Calculated properties

When Cd5ZnO6 in C2/m is calculated with r2SCAN meta-GGA, the average partial charge on cadmium by Bader partitioning is 1.25 e, the average partial charge on zinc by Bader partitioning is 1.31 e and the average partial charge on oxygen by Bader partitioning is -1.26 e.
We ran r2SCAN meta-GGA on Co4GaGe3 in R3 and found that its average partial charge on cobalt by Bader partitioning is -0.10 e, its average partial charge on gallium by Bader partitioning is 0.34 e and its average partial charge on germanium by Bader partitioning is 0.02 e.
We ran r2SCAN meta-GGA on Sr2MnN2 in C2/m and found that its average partial charge on strontium by Bader partitioning is 1.38 e, its average partial charge on manganese by Bader partitioning is 0.66 e and its average partial charge on nitrogen by Bader partitioning is -1.71 e.
When Cu10Ge3 in P63/m is calculated with r2SCAN meta-GGA, the average partial charge on copper by Bader partitioning is 0.02 e and the average partial charge on germanium by Bader partitioning is -0.08 e.
When CaSnS3 in P21/c is calculated with r²SCAN+rVV10, the average partial charge on calcium by Bader partitioning is 1.56 e, the average partial charge on tin by Bader partitioning is 1.60 e and the average partial charge on sulfur by Bader partitioning is -1.06 e.
When YPt5Si in P4/mmm is calculated with r2SCAN meta-GGA, the average partial charge on yttrium by Bader partitioning is 1.80 e, the average partial charge on platinum by Bader partitioning is -0.67 e and the average partial charge on silicon by Bader partitioning is 1.54 e.
When C7H7BrOS in P212121 is calculated with r²SCAN+rVV10, the average partial charge on carbon by Bader partitioning is -0.08 e, the average partial charge on hydrogen by Bader partitioning is 0.09 e, the average partial charge on oxygen by Bader partitioning is -1.34 e, the average partial charge on sulfur by Bader partitioning is 1.34 e and the average partial charge on bromine by Bader partitioning is -0.07 e.
We ran r²SCAN+rVV10 on RbKGeSeS2 in C2/m and found that its average partial charge on rubidium by Bader partitioning is 0.83 e, its average partial charge on potassium by Bader partitioning is 0.83 e, its average partial charge on germanium by Bader partitioning is 1.30 e, its average partial charge on selenium by Bader partitioning is -0.93 e and its average partial charge on sulfur by Bader partitioning is -1.01 e.